Calculated properties

formula  system  functional  remark  r_min(E = 1 eV) [Å]  r_min(E = 3 eV) [Å]  r_min(E = 10 eV) [Å]  r_min(E = 30 eV) [Å]  r_min(E = 100 eV) [Å]
an isolated pair of neutral V and Hg atoms  lowest electronic state found, head-on collision, by centre-of-mass energy  scalar-relativistic CCSD(T)  not checked against measurements  2.293  2.032  1.722  1.434  1.127